First-principles data

Q: What does Pollmann-Büttner model on r²SCAN+rVV10, with the ions' screening give for NaHgSbSe3 [P213]?
A: The Eb (direct exciton, electronic + ionic screening) is 0.1121 eV and the direct-exciton radius r_exc including lattice polarization is 8.0 angstrom.

Q: What does Pollmann-Büttner model on r²SCAN+rVV10, with the ions' screening give for CsTlI2 [P4/mmm]?
A: The Eb (direct exciton, electronic + ionic screening) is 0.0732 eV and the direct-exciton radius r_exc including lattice polarization is 11.5 angstrom.

Task: estimate the Pollmann-Büttner model on r²SCAN+rVV10, with the ions' screening result for RbGeBr3 [R3m].
Answer: Eb (direct exciton, electronic + ionic screening) 0.0028 eV and direct-exciton radius r_exc including lattice polarization 100.9 angstrom

Q: What does Pollmann-Büttner model on r²SCAN, with the ions' screening give for spinel HgIn2S4?
A: The Eb (direct exciton, electronic + ionic screening) is 0.004 eV and the direct-exciton radius r_exc including lattice polarization is 97.9 angstrom.

Task: estimate the Pollmann-Büttner model on r²SCAN+rVV10, with the ions' screening result for Rb2MgGeBr6 [P21].
Answer: Eb (direct exciton, electronic + ionic screening) 0.1854 eV and direct-exciton radius r_exc including lattice polarization 4.9 angstrom

Task: estimate the Pollmann-Büttner model on r²SCAN, with the ions' screening result for LiCa2C3H [P4/mbm].
Answer: Eb (direct exciton, electronic + ionic screening) 0.007 eV and direct-exciton radius r_exc including lattice polarization 27.7 angstrom

Q: What does Pollmann-Büttner model on r²SCAN+rVV10, with the ions' screening give for TlSbP2Se6 [P21]?
A: The Eb (direct exciton, electronic + ionic screening) is 0.0503 eV and the direct-exciton radius r_exc including lattice polarization is 9.3 angstrom.